First-principles data

| Formula | Space group | Theory | Formation energy [eV per atom] | expt. |
|---|---|---|---|---|
| indium aluminum sulfide In5AlS9 | P63cm, No. 185 | r2SCAN+rVV10 | -0.80 | - |
| tetraarsenic trisulfide | R3m, No. 160 | r2SCAN+rVV10 | -0.12 | - |
| gold monosulfide | P21/c, No. 14 | r2SCAN+rVV10 | -0.06 | - |
| Na2Ga11O17 | R-3m | r²SCAN | -2.01 | - |
| Cs2Ge4O9 | P212121 | r2SCAN0 | -1.89 | - |
| LuSbS3 | Pnma, No. 62 | r2SCAN+rVV10 | -1.31 | - |
| orthorhombic WO2 | Pnma | HSE06 | -1.91 | WO2 (P21/c): formation enthalpy = -570 kJ/mol (298 K) |
| Li2Mg4InGa3Al2Te10 | P2 | r2SCAN+rVV10 | -0.72 | - |
| GeTeSe | I212121, No. 24 | r2SCAN+rVV10 | -0.15 | - |
| TaNbNi4Zn2 intermetallic | P4/mmm, No. 123 | r²SCAN | -0.24 | - |
| Pb2GaSbO6 | R3 | r²SCAN | -1.61 | - |
| YTe2Se | Cmcm, No. 63 | vdW-DF3-opt2 | -1.11 | - |
| Li2NbMoO6 | R3 | r²SCAN | -2.46 | - |
| Li2SnS2Cl2 | R-3m, No. 166 | r²SCAN | -1.34 | - |
| Sc3BN | R-3m, No. 166 | PBEsol | -1.10 | - |
| MgInAlS4 | Imma | r2SCAN+rVV10 | -1.21 | - |
| NaBiTeSe | F-43m | r2SCAN+rVV10 | -0.74 | - |
| AlTi(BO3)2 | R-3, No. 148 | r2SCAN+U | -3.00 | - |
| NaCaTi2W2Co4GeAs5 | Pm, No. 6 | r²SCAN | -0.57 | - |
| SrLaAlO4 | I4mm | HSE06 | -3.26 | - |
| sodium zirconium selenide Na3Zr4Se7 | C2/m, No. 12 | r²SCAN | -1.47 | - |
| MgHf3B4C2 | R-3m, No. 166 | PBEsol | -0.70 | - |
| Ca2CdBi2 intermetallic | Pm, No. 6 | r²SCAN | -0.80 | - |
| gallium orthoniobate | C2/m, No. 12 | r²SCAN | -2.57 | - |